First-principles data

At the PW91 level, Hf$_5$CN$_4$ [I4/m, #87] shows an electronic density of states near the Fermi level (within about 0.4 eV) of 0.273 states/eV per atom.
According to DFT-LDA, a neutral Ti-on-Al antisite (next to 8 Al, 3 Nb and 1 Ti) in TiNbAl6 [C2/m] (24-atom cell) has an electronic density of states near the Fermi level (within about 0.4 eV) of 0.370 states/eV per atom.
At the DFT (PBEsol) level, neutral antisite As on the Sb sublattice ($\mathrm{As_{Sb}}$) in CuPt-type Ga$_2$AsSb (periodic cell with 28 atoms) (remark: doubtful) shows an electronic density of states near the Fermi level (within about 0.4 eV) of 0.033 states/eV per atom.
At the DFT-LDA level, neutral interstitial Pd ($\mathrm{Pd_{i}}$) in Ta$_2$PdS$_6$ [C2/m, #12] (periodic cell with 27 atoms) shows an electronic density of states near the Fermi level (within about 0.4 eV) of 0.231 states/eV per atom.
At the LAK level, a neutral W vacancy in TiWSi4 [F222] (36-atom cell) shows an electronic density of states near the Fermi level (within about 0.4 eV) of 0.302 states/eV per atom.
According to DFT (PBE), a neutral vacancy on the Zr sublattice ($\mathrm{V_{Zr}}$) (site 2 of 3) in HfZr$_3$CN$_3$ [R3m, #160] (periodic cell with 32 atoms) has an electronic density of states near the Fermi level (within about 0.4 eV) of 0.256 states/eV per atom.
According to DFT (PBEsol), Ru-site Au ($\mathrm{Au_{Ru}}$) (next to 2 Pt, 4 Rh and 6 Ru) in Ru$_2$RhPt [Pmm2, #25] (x_Au = 6.25%) has an electronic density of states near the Fermi level (within about 0.4 eV) of 1.267 states/eV per atom.
According to DFT (PBEsol), a sheet of HfSn2STe5 has an electronic density of states near the Fermi level (within about 0.4 eV) of 0.325 states/eV per atom.
According to DFT (PBEsol), Pb substituting for Sn in Si4Ge3Sn [P3m1] (1 in 4) has an electronic density of states near the Fermi level (within about 0.4 eV) of 0.094 states/eV per atom.
At the DFT (PBE) level, LaRu2P2 [I4/mmm] shows an electronic density of states near the Fermi level (within about 0.4 eV) of 0.511 states/eV per atom.
At the DFT (PBEsol) level, Hf$_4$ZrTi$_2$IrSi$_8$ [Pm, #6] shows an electronic density of states near the Fermi level (within about 0.4 eV) of 0.430 states/eV per atom.
According to r2SCAN meta-GGA, substitutional Hg ($\mathrm{Hg_{In}}$) in hcp In (1/36 substitution) has an electronic density of states near the Fermi level (within about 0.4 eV) of 0.464 states/eV per atom.
According to r²SCAN+D3(BJ), TiSnSSe$_3$ [Pm, #6] has an electronic density of states near the Fermi level (within about 0.4 eV) of 0.249 states/eV per atom.
At the MS2 level, As-site Sn ($\mathrm{Sn_{As}}$) in InBPAs [P3m1, #156] (1/9 substitution) shows an electronic density of states near the Fermi level (within about 0.4 eV) of 0.093 states/eV per atom.
At the DFT (PBE) level, S-site Br ($\mathrm{Br_{S}}$) (next to 3 Ta) in WTaS$_4$ [P$\bar{6}$m2, #187] (1/16 substitution) shows an electronic density of states near the Fermi level (within about 0.4 eV) of 0.245 states/eV per atom.
According to DFT (PBEsol), neutral interstitial Ta ($\mathrm{Ta_{i}}$) in Ba$_2$TiTaO$_6$ [P4/mmm, #123] (periodic cell with 30 atoms) has an electronic density of states near the Fermi level (within about 0.4 eV) of 0.234 states/eV per atom.